Simulation summary

| compound | space group | functional | remark | highest zone-center phonon [cm-1] |
|---|---|---|---|---|
| Sc$_{11}$Nb$_3$O$_{24}$ | P1 | DFT-r2SCAN | without LO-TO splitting | 807 |